formula & symmetry & case & theory & remark & result \\
\hline
Nb-doped 2H-MoSe$_2$ monolayer (free-standing) with Nb replacing Mo and a neighbouring adsorbed H atom & - & - & rev-vdW-DF2 & - & most stable charge with Fermi level in mid gap 0.00 e \\
SiO2 on the polar faces of 4H-SiC & - & Si atom (bonded to 2 O at 1.63 to 1.64 Å and 1 C at 1.91 Å; 1.8 Å from the defect's centre; 1.2 Å into the amorphous SiO2 from the interface at the C face (000-1) of 4H-SiC) at an O vacancy (charge -1; spin moment 1 μB; 1.7 Å into the amorphous SiO2 from the interface at the C face (000-1) of 4H-SiC) in a stack & r²SCAN ΔSCF on HSE06 geometries & atoms' shifts narrowly missed their lab check; one small model of the interface; the mean of any spin-split line; includes a move of the unpaired electrons, which photoemission may not show; the frozen core made Si's shifts 12% too large in test molecules; includes this model's interface dipole & core-level Si 2p binding-energy shift (relative to the mean line inside the 4H-SiC without the defect) -0.49 eV \\
adsorbate-free W(110) & - & one impact of a neutral 5 eV Cl atom, incident along the normal, aimed at a point 0.1 Å from the highest W atom, on a line that passes 0.10 Å from W at the top and 1.48 Å from W 2.1 Å below the top, slab at 0 K, at the moment of the greatest force on the projectile & r²SCAN molecular dynamics & one trajectory, not a mean & force on the projectile 37.2 eV/Å; distance from the projectile to the nearest W atom 1.68 Å; depth of the projectile (below the host's highest atom, negative above it) -1.69 Å; kinetic energy of the projectile 0.09 eV \\
amorphous Si4O5N2 & - & one CH4 molecule, at one cell's bottleneck, in a ring of 6 Si, 3 N and 3 O atoms, centred 1.97 Å from the nearest atom of the undisturbed glass, closest contact H to O 1.89 Å, at the transition state & r²SCAN+rVV10 & a learned potential made the glass & harmonic wavenumber of the guest with the glass held still (13th highest mode) 410 cm-1; harmonic wavenumber of the guest with the glass held still (14th highest mode) 220 cm-1 \\
amorphous indium-zinc oxide (1:3 In:Zn) & - & O atom (bonded to 2 In and 1 Zn; to 2 In and 2 Zn without the defect; 2.22 Å from the defect) at an O vacancy (charge +2; the missing O was bonded to 3 In and 1 Zn; nearest metals In at 2.0 Å, In at 2.2 Å, In at 2.6 Å, Zn at 2.8 Å and Zn at 2.9 Å) & HSE06 on r²SCAN geometries & such values missed their lab check; a learned potential made the glass; includes a lasting rearrangement of the glass & quadrupole coupling C_Q of ¹⁷O 2.90 MHz \\
additional Ca atom dissolved in a-SiC:H (42% H) & - & charge 0, mean over cells & r²SCAN+rVV10 on r²SCAN geometries & not checked against measurements; the glass is a bond-switching model; a lower path may be missing & barrier to migrate 10 Å from its lowest site 2.70 eV \\
gas-phase ion-pair formation e⁻ + SiH(NMe2)3 → Si(NMe2)3⁺ + H⁻ + e⁻ & - & - & B2GP-PLYP-D3(BJ)//ωB97X-D3(BJ) & not checked against measurements & thermochemical threshold energy at 0 K 8.21 eV \\
the gas-phase reaction Zr(N(CH3)2)4 + SiH3NHSiH3 → Zr(N(SiH3)2)(N(CH3)2)3 + HN(CH3)2 & - & second reactant: a molecular model of an imide bridge; surface modeled: silicon nitride & PBE0-D3(BJ)//ωB97X-D3(BJ) & not checked against measurements & reaction enthalpy at 298 K -34.2 kJ/mol \\
a shorted capacitor of polar (Pca21) Hf0.5Zr0.5O2 (001) between Rh(111) electrodes & - & 8 cation planes thick, ordered alloy, fcc Rh strained to fit the film, abrupt single-domain model, polarization counted from cubic fluorite & r²SCAN+rVV10 & this method missed its lab check; the electrode is strained by up to 5.4%; includes any change in the interface's bonding & change in the electron barrier on polarization switching (pointing away from the electrode minus toward it) -0.25 eV; change in the electron barrier on polarization switching (pointing away from the electrode minus toward it, scaled to a thick film) -0.23 eV; effective screening length -0.019 Å \\
a-InGaZnO$_4$ & - & Ga atom (bonded to 4 O; 3.63 Å from the defect) at interstitial H (charge -1; as a hydroxyl; nearest metals Zn at 2.3 Å, In at 2.4 Å, Zn at 2.4 Å, Zn at 2.5 Å and Zn at 2.8 Å) & DFT (r2SCAN) & such values missed their lab check; a learned potential made the glass; it may ionize in a larger cell; metals trap two of the electrons, and in HSE06 such forms are almost never as stable as charge +1; includes a lasting rearrangement of the glass & quadrupole coupling C_Q of ⁷¹Ga -11.0 MHz; field-gradient asymmetry η 0.56 \\
amorphous SiO$_2$ with an OH coverage of 4.1 nm⁻² & - & etch step (*O)SiF3 + HF(g) → *OH + SiF4(g) (HF breaking the last Si-O back bond, with a neighbouring group of the surface as the proton's relay; once the site has reacted with 2 HF), at a site where one Si atom starts bonded to F at 1.56, F at 1.57, F at 1.57, O at 1.60 Å, 1.45 nm² cell & r²SCAN+rVV10 & one patch of a glass that a learned potential made; one site of one small amorphous model; the surface is metastable, as it has a lower form & zero-point correction to the activation barrier (from the adsorbed state) -0.05 eV; zero-point correction to the transition-state energy (relative to the separated reactants) 0.03 eV; zero-point correction to the adsorption energy before reaction 0.08 eV; zero-point correction to the reaction energy (from the separated reactants to the separated products) 0.08 eV \\
Al(N(CH3)2)Cp adsorbed on Al/Ni-terminated NiAl(110) & - & - & rev-vdW-DF2 & - & shortest bond from adsorbate Al to surface Ni 2.40 Å; shortest bond from adsorbate Al to surface Al 2.74 Å; shortest bond from adsorbate N to surface Al 2.07 Å; Al-N bond length within the adsorbate 1.95 Å; C-N bond length within the adsorbate 1.48 Å; longest Al-C bond length within the adsorbate 2.23 Å \\
adsorbed BHBr$_2$ on Mo(321) & - & - & optB88-vdW//rev-vdW-DF2 & the same calculation in rev-vdW-DF2 missed its lab check & adsorption energy (negative if bound) -2.76 eV; formation energy (against HBr(g), BH3(g) and H2(g)) -4.33 eV \\
β-trisilicon tetranitride & - & Al at an interstitial site (Al$_{i}$) & DFT (r2SCAN) & the spin is unsure; a lower state may be missing & unpaired electrons (charge +3) 0.0; unpaired electrons (charge +2) 1; unpaired electrons (charge +1) 0.0; unpaired electrons (charge -3) 0.0; unpaired electrons (charge -4) 1; unpaired electrons (charge -5) 0.0 \\
interstitial carbon at an asymmetric 22° grain boundary in hexagonal close-packed ruthenium, boundary planes (10 -9 -1 7)/(5 -11 6 7) & - & site ranked 42 of 101 from the most stable by a learned potential, 0.84 solute atoms per nm² & RPBE & not checked against measurements; the solute changed the boundary's structure & segregation energy from its most stable site in bulk Ru (negative if bound) -0.64 eV \\
reaction Ir(MeCp)(chd)* + O* → Ir(chd)* + cyclo[C(CH3)(O)CHCHCHCH]* on Ir(111) & - & chd: 1,3-cyclohexadiene & RPBE//rev-vdW-DF2 & this method puts whole depositions too far uphill & reaction energy (each species adsorbed separately) -1.97 eV \\
solid Zn(C11H22N2OPS)2 (C11H22N2OPS has SMILES CC(C)P([S-])(=NC(=O)N1CCCC1)C(C)C) & - & molecular crystal, space group P-1, 2 formula units per primitive cell & PBE0-D4//rev-vdW-DF2 & the same calculation in rev-vdW-DF2 missed its lab check on differences between like compounds; melting and decomposition are ignored; this method overstates metal-organics' vapor pressures, on average over tenfold; a very soft mode may overstate the entropy and pressure & log10 of the vapor pressure in Pa (25 °C) -7.9; log10 of the vapor pressure in Pa (200 °C) 3.1; log10 of the vapor pressure in Pa (250 °C) 4.9; log10 of the vapor pressure in Pa (300 °C) 6.3; sublimation temperature at a vapor pressure of 1 Torr 450 K \\
CH adsorbed on Cu(111) & - & 0.9 nm² cell & r²SCAN+rVV10//rev-vdW-DF2 & the surface itself rearranges & mean formation energy per adsorbate (6.7 per nm², against CH4(g) and H2(g)) 2.44 eV; mean formation energy per adsorbate (10.0 per nm², against CH4(g) and H2(g)) 2.64 eV \\
amorphous indium-gallium oxide (1:1 In:Ga) & - & O atom (bonded to 3 In; 3.05 Å from the defect) at an O vacancy holding two H (charge 0; as two H on metals; the missing O was bonded to 1 In and 2 Ga; nearest metals Ga at 1.9 Å, Ga at 2.0 Å, In at 2.2 Å, In at 3.5 Å and Ga at 3.7 Å) & DFT (r2SCAN) & not checked against measurements; a learned potential made the glass; with the core hole its sign may differ & initial-state O 1s binding-energy shift (relative to its element's mean in the defect-free film) -0.28 eV; initial-state O 1s binding-energy shift (relative to the same atom without the defect) 0.09 eV \\
clean c-TaN(100) substrate, distorted, after F$_2$ adsorption & - & coverage 0.65 per nm², reacted: split into 2 × F (on Ta), 1 F-F bond opened & rev-vdW-DF2 & the same calculation in r2SCAN+rVV10 missed its lab check; the thin slab distorts; the surface is metastable, as it has a lower form & reactive adsorption energy from the gas (negative if exothermic) -9.41 eV \\
gaseous NsBu2 & - & name: di-sec-butylaminyl radical & PBE0-D3(BJ)//ωB97X-D3(BJ) & this method's mean absolute error is over its lab check's limit & adiabatic electron affinity 0.72 eV \\
alpha-Al2O3 & R-3c & Hg on Al's site, in its lowest form at each charge & DFT (r2SCAN) & not checked against measurements & transition level above valence band (0/-1) 1.36 eV; pressure coefficient of the transition level's height above the valence band (0/-1) 8 meV/GPa; pressure coefficient of the transition level's depth below the conduction band (0/-1) 41 meV/GPa \\
gas-phase reaction Si(OMe)4 + H2O → Si(OH)(OMe)3 + MeOH & - & - & transition-state theory on CCSD(T)//PBE0-D3(BJ) & not checked against measurements; the barrier from the reactants' complex may be much higher & log10 of the rate per molecule in s⁻¹ under 100 Pa of the co-reactant (200 °C) -9.0; log10 of the rate per molecule in s⁻¹ under 100 Pa of the co-reactant (300 °C) -7.0; log10 of the rate per molecule in s⁻¹ under 100 Pa of the co-reactant (400 °C) -5.6 \\
monoclinic-phase (001) HfO$_2$ on top of a-SiO$_2$ & - & O atom (bonded to 1 Si at 1.64 Å and 2 Hf at 2.15 to 2.19 Å; 2.4 Å from the defect's centre; 0.2 Å into the amorphous SiO2 from the interface) at an O vacancy (charge -1; spin moment 1 μB; 0.5 Å into the monoclinic HfO2 from the interface) in a stack & PBEsol ΔSCF on HSE06 geometries & atoms' shifts narrowly missed their lab check; one small model of the interface; the mean of any spin-split line; includes this model's interface dipole & core-level O 1s binding-energy shift (relative to the mean line inside the monoclinic HfO2 without the defect) 0.43 eV \\
clean GaAs(110) & - & O atom (bonded to 3 Ga of the surface) of reacted O3 (split into O2 (on As and Ga) and O (on Ga)), coverage 0.74 per nm² & r²SCAN on r²SCAN+rVV10 geometries & other products may be lower & Bader charge of O (ground state) -1.26 e; Bader charge of O (with the core hole, counting its charge) -0.80 e; adsorbate's gain of Bader electrons with the core hole (which overstates the charge transfer) 0.52 \\
amorphous WO3 with 4.1 OH per nm² (a model of tungsten's native oxide) versus amorphous SiO2 with 4.1 OH per nm² & - & initial uptake of MoCl5 after the inhibitor (dimethylamino)trimethylsilane (100 Pa; a full layer wherever it stays), precursor at 10 Pa & transition-state theory on rev-vdW-DF2//r²SCAN+rVV10 (no better than guessing on published processes) & this method missed its lab check on sticking probabilities; first steps on ideal surfaces, not a film's selectivity; one patch of a glass that a learned potential made; the limits are for a further step that takes 1 s or no time; the slab has a lower form; this approach missed its lab check on selectivity; uptake on oxidised W may be too high & lower limit of log10 of the uptake rate on oxidised W over that on SiO2 (250 °C) 0.4; upper limit of log10 of the uptake rate on oxidised W over that on SiO2 (250 °C) 3.3 \\
4L-WS$_2$ (AbA BcB AbA BaB) & - & sites lettered from the bottom, anions in capitals & DFT (LDA) & not checked against measurements & lattice constant (fixed at the lone layer's) 3.131 Å; electrostatic potential step (vacuum above minus below) -0.8 mV; out-of-plane 2D polarization (positive upward) -0.007 pC/m \\
gas-phase dissociation Hf(tBu)Cl3 → Hf(tBu)Cl2 + Cl & - & - & r²SCAN-D4//ωB97X-D3(BJ) & not checked against measurements & bond dissociation energy at 0 K 5.38 eV \\
tetragonal (P42/nmc) phase of Hf$_{0.5}$Zr$_{0.5}$O$_2$ doped with Sr on 3.12% of cation sites, with 1.56% of the O sites vacant for charge compensation & - & stress-free, one quasi-random Zr16Hf15SrO63 cell & r²SCAN+rVV10 & the tetragonal cell is distorted, and is tetragonal only on average; the atoms moved further after the cell was relaxed, which leaves some stress & volume per cation site 33.56 Å³ \\
threefold-coordinated Si atom (Si_3≡Si•) near the interface of HfO$_2$/SiO$_2$ on Si(001) & - & 0.7 Å into the Si from interface 4, the lower (001) face of Si against SiO2, Fermi level at the VBM of Si, against H2 molecules & hybrid DFT (HSE06) & one site in one model; not checked against measurements & formation energy from the H-passivated site (charge +1) 1.11 eV; formation energy from the H-passivated site (charge 0) 1.03 eV; formation energy from the H-passivated site (charge -1) 1.81 eV \\
H2 adsorbed on Rh(111) precovered with 7.9 O per nm² & - & 1.01 nm² cell & RPBE//rev-vdW-DF2 & the same calculation in rev-vdW-DF2 missed its lab check on clean surfaces & adsorption energy (negative if bound) 0.02 eV \\
decomposition of chemisorbed or physisorbed CH$_2$NH to surface-bound CH$_2$N and H on Al/Co-terminated CoAl(110) & - & - & optB88-vdW//rev-vdW-DF2 & the same calculation in rev-vdW-DF2 missed its lab check & activation barrier from the adsorbed reactant 0.61 eV; energy of the transition state relative to the gas-phase reactant -1.27 eV \\